Simulation summary

| compound | space group | system | method | remark | result | expt. |
|---|---|---|---|---|---|---|
| Nb-Mo-Co compound Nb3MoCo2 | Fmm2, #42 | (110) surface, 8.5 Å film | PBE | - | density of states N(E) averaged over approximately EF ± 0.2 eV 1.149 states/eV per atom | - |
| L12 Fe3Pt (111) | Pm-3m, #221 | 10.6 Å film | PBE | doubtful: it includes the strain energy of another functional's geometry | surface energy γ 1.84 J/m2 | - |
| HfSiC2 | R3m, #160 | Ga on the Si site, 1 in 7 | PBE | doubtful: it includes the strain energy of another functional's geometry | ΔE_sub 1.51 eV | - |
| CsKSnCl6 | F-43m | (110) surface, 14.9 Å film | PBE+D3(BJ) | - | valence band maximum below the vacuum level 7.29 eV | - |
| corundum-type Ga2O3 (0001) | - | 6.8 Å film | HSE06@PBE | - | electron affinity (EA) 3.88 eV | Ga2O3 (β): electron affinity 4 eV (bulk) |
| PdAuSn8 | - | (010) film, about 12 Å thick (on the ordered crystal's own axes), with Bi for the outermost Sn | rev-vdW-DF2 | - | computed band-gap energy 0.00 eV | - |
| cotunnite-type CaH2 (010) | Pnma, #62 | 3.5 Å film | r2SCAN | - | surface energy γ 0.61 J/m2 | - |
| Sn3S2Se4 | C2/m, #12 | 2D slab, 1 layer | r2SCAN | - | valence band maximum below the vacuum level 6.42 eV | - |
| Pd-Au-In-Sn compound Pd2AuInSn | P3m1, #156 | Fe on the Pd site (next to 3 Au, 2 In, 3 Pd and 3 Sn), 1 in 12 | PBEsol | - | density of states N(E) averaged over approximately EF ± 0.4 eV 0.460 states/eV per atom; spin polarization near EF -11.55 %; largest on-site spin moment 1.883 Bohr magnetons | - |
| TiMoC | P3m1 | - | LDA | doubtful: it includes the strain energy of another functional's geometry | ΔEf -0.48 eV atom⁻¹ | - |
| HfSi2N4 | R3m, #160 | - | LDA | - | ⟨ε∞⟩ 7.121; static refractive index n(0) averaged over directions 2.669; birefringence Δn (ne − no) 0.162 | - |
| SnO2 | P3121 | (0001) surface, 10.4 Å film | SevenNet-l3i5 (machine-learned potential) | - | surface energy γ 0.50 J/m2 | - |
| TaTiMo10 | I4/mmm | - | TPSS | doubtful: it includes the strain energy of another functional's geometry | ΔEf -0.09 eV atom⁻¹ | - |
| ScAlB2N4 | Pm | - | B3LYP | - | computed band-gap energy 3.77 eV | - |
| indium aluminum nitride InAlN2 | R-3m, #166 | - | HSE06 | - | computed minimum direct band gap 3.317 eV | Al0.5In0.5N (alloy, wurtzite, P63mc): optical gap 2.56 eV (film, sputtered on sapphire, degenerate n-type 10^20-10^21 cm-3, Burstein-Moss shifted) |
| Ca-Ag compound CaAg | Cmcm, #63 | neutral Ag monovacancy, 24-atom cell, Ca-rich | PBE | - | defect formation enthalpy ΔHf 0.14 eV | - |